Calculated properties

Within rSCAN, V2WZr (space group Fm-3m) is found to have a density of states within about 0.2 eV of the Fermi energy of 1.566 states/eV per atom and an average v_F of 3.870 10⁵ m/s.
Within LAK, CaBaS2 (space group R-3m) ((0001) in-plane biaxial strain of +1.6%, no out-of-plane cell relaxation) is found to have a theoretical E_g (direct) of 3.186 eV.
PbCs2ClI3Br2 (space group Fmm2) was studied in TASK (remark: doubtful: so small a gap may close between the k-points), where its theoretical electronic band gap equals 0.0 eV.
Cu2CoLa (space group R3m) was studied in r²SCAN+rVV10, where its formation energy equals 0.0 eV per atom.